Calculated properties

Formula & Symmetry & Case & Functional & Remark & Result \\
\hline
t-phase ZrO2 (space group P42/nmc) with 6.25 cation% Si & - & epitaxially strained to the (001) plane of the polar phase at -3% biaxial strain, in its own lowest-energy orientation, single Zr30Si2O64 SQS & r2SCAN+rVV10 & the tetragonal cell is distorted, and is tetragonal only on average & mass density 5.972 g/cm³; ω_eff of the polar phonons 281 cm^-1 \\
monoclinic (P21/c) ZrO2 with Ga on 6.25% of the cation sites, Sc on 6.25% of the cation sites and compensating vacancies on 3.12% of the O sites & - & stress-free, one quasi-random Zr28Ga2Sc2O62 cell & r2SCAN+rVV10 & - & mass density 5.633 g/cm³; ω_eff of the polar phonons 341 cm^-1 \\
P42/nmc-phase Hf0.5Zr0.5O2 whose cation sites are 3.12% Ca and whose O sites are 1.56% vacant, the vacancies compensating the dopant & - & epitaxially strained to the (001) plane of the polar phase at -3% biaxial strain, in its own lowest-energy orientation, single Zr16Hf15CaO63 SQS & r2SCAN+rVV10 & - & mass density 8.257 g/cm³; ω_eff of the polar phonons 217 cm^-1 \\
am-W4N & - & nonmagnetic calculation & PBEsol on rescaled r2SCAN cells & not checked against measurements; a learned potential made the glass & mass density 17.65 g/cm³ \\
tetragonal (P42/nmc) HfO2 with Ca on 3.12% of the cation sites and compensating vacancies on 1.56% of the O sites & - & clamped to the polar phase's (111) plane at +2% biaxial strain, in its own lowest orientation, one quasi-random Hf31CaO63 cell & r2SCAN+rVV10 & the tetragonal cell is distorted, and is tetragonal only on average & mass density 10.148 g/cm³; ω_eff of the polar phonons 243 cm^-1 \\
solid C12H28GeN2S3 (SMILES CN(C)CC(C)(C)[S][Ge]1([S-])[S]C(C)(C)C[N+]1(C)C) & - & molecular crystal, space group P21/c, 4 formula units per primitive cell & rev-vdW-DF2 & - & ρ 1.451 g/cm³; cell edge length parallel to the unique axis 18.998 angstrom \\
lanthanum-doped wurtzite GaN (16.7% of cation sites) & - & (0001)-oriented film at +3% biaxial strain, single Ga40La8N48 special quasirandom structure & r2SCAN+rVV10 & - & mass density 6.009 g/cm³; effective polar phonon frequency for E ⊥ c 425 cm^-1; effective polar phonon frequency parallel to c 408 cm^-1 \\
t-phase (P42/nmc) ZrO2 with Ce dopants on 12.5% of cation sites filling adjacent cation planes in turn, planes normal to b in the polar phase & - & supercell of Zr28Ce4O64, σij = 0 for all components & r2SCAN+rVV10 & - & mass density 6.240 g/cm³; ω_eff of the polar phonons 213 cm^-1 \\
polar o-phase of ZrO2 (Pca2₁) & - & (011) growth plane, +2% biaxial strain & r2SCAN+rVV10 & - & mass density 5.894 g/cm³; ω_eff of the polar phonons 287 cm^-1 \\
solid Ba(C13H22N)2 (C13H22N has SMILES Cc1c(C)c(CCN(C)C)[c-](C)c1C) & - & molecular crystal in the R-3c structure, primitive cell of 6 formula units & rev-vdW-DF2 & - & ρ 1.346 g/cm³; lattice constant a 16.931 Å; lattice constant c 46.686 Å \\
P42/nmc-phase ZrO2 whose cation sites are 6.25% Er and whose O sites are 1.56% vacant, the vacancies compensating the dopant & - & epitaxially strained to the (111) plane of the polar phase at 0% biaxial strain, in its own lowest-energy orientation, single Zr30Er2O63 SQS & r2SCAN+rVV10 & - & mass density 6.266 g/cm³; ω_eff of the polar phonons 226 cm^-1 \\
solid Co2(C8H12O)(CO)6 (C8H12O has SMILES C#CC1(O)CCCCC1) & - & molecular crystal in the P-1 structure, primitive cell of 4 formula units & rev-vdW-DF2 & - & ρ 1.759 g/cm³ \\
polar orthorhombic (Pca21) Hf0.5Zr0.5O2 with Gd on 12.5% of the cation sites and compensating vacancies on 3.12% of the O sites & - & (111)-oriented film at -2% biaxial strain, single Hf14Zr14Gd4O62 special quasirandom structure & r2SCAN+rVV10 & - & mass density 8.286 g/cm³; ω_eff of the polar phonons 301 cm^-1 \\
solid Hf(C8H14NO2)2(OtBu)2 (C8H14NO2 has SMILES CC1(C)COC(C(C)(C)[O-])=N1) & - & molecular crystal in the P21/c structure, primitive cell of 4 formula units & rev-vdW-DF2 & - & ρ 1.462 g/cm³; cell edge length parallel to the unique axis 18.733 angstrom \\
polar orthorhombic (Pca21) Hf0.5Zr0.5O2 with La on 12.5% of the cation sites and compensating vacancies on 3.12% of the O sites & - & (111)-oriented film at 0% biaxial strain, single Hf14Zr14La4O62 special quasirandom structure & r2SCAN+rVV10 & - & mass density 7.907 g/cm³; ω_eff of the polar phonons 263 cm^-1 \\
polar orthorhombic (Pca21) Hf0.5Zr0.5O2 with Be on 9.38% of the cation sites and compensating vacancies on 4.69% of the O sites & - & fully relaxed, single Zr15Hf14Be3O61 SQS & r2SCAN+rVV10 & - & mass density 7.610 g/cm³; ω_eff of the polar phonons 313 cm^-1 \\
monoclinic (P21/c) Hf0.5Zr0.5O2 with Sc on 3.12% of the cation sites and Ta on 3.12% of the cation sites & - & stress-free, one quasi-random Hf15Zr15ScTaO64 cell & r2SCAN+rVV10 & - & mass density 7.964 g/cm³; ω_eff of the polar phonons 348 cm^-1 \\
solid In(C14H26N3)(Me)2 (C14H26N3 has SMILES CC(C)(C)NCc1ccc(CNC(C)(C)C)[n-]1) & - & molecular crystal, space group P-1, 2 formula units per primitive cell, hypothetical packing copied from the Al analogue & rev-vdW-DF2 & the real compound may be bridged, and far less volatile & ρ 1.392 g/cm³ \\
TaN & P-6m2 & randomly placed Al atoms on Ta sites, 5.9 per 100 lattice sites, or 12% of the Ta sites & PBEsol & - & ρ 14.0 g/cm³; relative volume difference from the pristine crystal with the same number of sites (uncertain by 0.5 percentage points or more) -1.1 % \\
solid C2H4Cl6Ge2 (SMILES [Cl][Ge]([Cl])([Cl])[CH2][CH2][Ge]([Cl])([Cl])[Cl]) & - & molecular solid in P21/c, primitive cell of 2 formula units, assumed to pack like the corresponding silicon compound & rev-vdW-DF2 & - & ρ 2.293 g/cm³; cell edge length parallel to the unique axis 9.528 angstrom; wavenumber of the lowest-lying optical phonon at the Brillouin zone center 29 cm^-1 \\
wurtzite AlN with Zn on 4.17% of the cation sites and O on 4.17% of the anion sites & - & stress-free, one quasi-random Al46Zn2N46O2 cell & r2SCAN+rVV10 & - & mass density 3.399 g/cm³; effective polar phonon frequency for E ⊥ c 662 cm^-1; effective polar phonon frequency parallel to c 611 cm^-1 \\
amorphous Rh35Si65 & - & melt-quenched & PBEsol & a learned potential made the glass & mass density 6.10 g/cm³ \\
wurtzite AlN alloyed with Mg and Zr at 8.33% and 8.33% of the cation sites, respectively & - & fully relaxed, single Al40Mg4Zr4N48 SQS & r2SCAN+rVV10 & - & mass density 3.508 g/cm³; effective polar phonon frequency for E ⊥ c 637 cm^-1; effective polar phonon frequency parallel to c 544 cm^-1 \\
polar o-ZrO2 co-doped on the cation sublattice with Y (12.5%) and Ta (12.5%) & - & fully relaxed, single Zr24Y4Ta4O64 SQS & r2SCAN+rVV10 & - & mass density 6.525 g/cm³; ω_eff of the polar phonons 294 cm^-1 \\
solid Cu4(C3H5O2)4 (C3H5O2 has SMILES CCC(=O)[O-]) & - & molecular crystal, SG P-1, 2 f.u./primitive cell, disordered structure treated as ordered & rev-vdW-DF2 & the crystal's bond lengths may be wrong, to judge by measurements & ρ 2.184 g/cm³ \\
polar orthorhombic (Pca21) Hf0.5Zr0.5O2 with La on 6.25% of the cation sites and compensating vacancies on 1.56% of the O sites & - & (111)-oriented film at -2% biaxial strain, single Hf15Zr15La2O63 special quasirandom structure & r2SCAN+rVV10 & - & mass density 8.261 g/cm³; ω_eff of the polar phonons 293 cm^-1 \\
Hf0.5Zr0.5O2 (T phase, P42/nmc symmetry) & - & epitaxially strained to the (101) plane of the polar phase at 0% biaxial strain, in its own lowest-energy orientation, single Hf16Zr16O64 SQS & r2SCAN+rVV10 & - & mass density 8.340 g/cm³; ω_eff of the polar phonons 182 cm^-1 \\
P42/nmc-phase Hf0.5Zr0.5O2 whose cation sites are 3.12% Mg and whose O sites are 1.56% vacant, the vacancies compensating the dopant & - & fully relaxed, single Zr16Hf15MgO63 SQS & r2SCAN+rVV10 & - & mass density 8.088 g/cm³ \\
polar orthorhombic (Pca21) HfO2 with Be on 9.38% of the cation sites and compensating vacancies on 4.69% of the O sites & - & fully relaxed, single Hf29Be3O61 SQS & r2SCAN+rVV10 & the polar phase is strongly distorted; a more distorted form of the stress-free polar phase is lower & mass density 9.765 g/cm³; ω_eff of the polar phonons 294 cm^-1 \\
ZrO2 in the monoclinic P21/c phase with cation-site fractions of 12.5% Al and 6.25% Ge and a compensating O-site vacancy fraction of 3.12% & - & fully relaxed, single Zr26Al4Ge2O62 SQS & r2SCAN+rVV10 & - & mass density 5.500 g/cm³; ω_eff of the polar phonons 336 cm^-1 \\
monoclinic P21/c ZrO2 with 6.25% cation-site Mg doping and 3.12% of O sites vacant for charge compensation & - & fully relaxed, single Zr30Mg2O62 SQS & r2SCAN+rVV10 & - & mass density 5.611 g/cm³; ω_eff of the polar phonons 350 cm^-1 \\
monoclinic (P21/c) HfO2 with Al on 6.25% of the cation sites and compensating vacancies on 1.56% of the O sites & - & clamped to the polar phase's (111) plane at -2% biaxial strain, in its own lowest orientation, one quasi-random Hf30Al2O63 cell & r2SCAN+rVV10 & the monoclinic phase is strongly distorted & mass density 9.852 g/cm³; ω_eff of the polar phonons 311 cm^-1 \\